First-principles data

We ran PBEsol on HSE06 geometries on Ag on Sn's site in rutile SnO2 (P42/mnm) (charge -1, spin 1, about D2h symmetry, nucleus: Sn with 6 O at 2.02 to 2.08 Å, 3.19 Å from the atom with the most spin, mean of 2 alike) (remark: the isotropic part lacks core polarization) and found that its isotropic ¹¹⁹Sn hyperfine coupling constant A_iso is 88.9 MHz and its anisotropic ¹¹⁹Sn hyperfine coupling constant b (A∥ = a + 2b) is -3.19 MHz.